When Cu substituting for Zn (site 2 of 2) in BeZn4S5 [I-4m2] (1 in 20) is calculated with r2SCAN, the substitution energy is 1.94 eV. When the (110) FeCoAl2 surface [No. 225] (thickness t = 6.0 Å) is calculated with r2SCAN (remark: doubtful: it includes the strain energy of another functional's geometry), the surface energy is 2.20 J/m².